Computed values

A neutral germanium vacancy defect (Vac_Ge) (site 11 of 11) in Sn5Ge11 [P1, #1] (in the germanium-rich limit, using a cell of 48 atoms) was studied in LDA (remark: doubtful: it includes the strain energy of another functional's geometry), where its formation energy equals 0.84 eV.